DFT results

| Formula | Case | Theory | Remark | Trap energy E_T − E_V for the -2/-3 transition, with respect to the a-SiO2 valence band [eV] | Trap level (-2/-3) below E_C of a-SiO2 [eV] |
|---|---|---|---|---|---|
| Si vacancy near the interface of SiO2 on 4H-SiC(11-20) | 4H-SiC region, 5.3 Å from interface no. 2, 4 C in the site's first coordination shell | HSE06 | one site in one model; this method missed its lab check | 4.98 | 2.49 |